Computed values

We ran mBJ on Hf₂La₂O₅Se₂ (I4/mmm) and found that its strong-absorption onset (α = 10 μm⁻¹) is 3.296 eV, its R at 589 nm is 16.36 %, its n at 589 nm is 2.358, its optical extinction coefficient at a wavelength of 589 nm is 0.000, its n at 193 nm is 2.308 and its optical extinction coefficient at a wavelength of 193 nm is 1.281.
When ScGeIO₆ (P312) (on the lattice of ScPbIO6) is calculated with r2SCAN (remark: doubtful: two programs disagree under PBEsol), the strong-absorption onset (α = 10 μm⁻¹) is 3.235 eV, the optical extinction coefficient at a wavelength of 589 nm is 0.000 and the n at 193 nm is 1.828.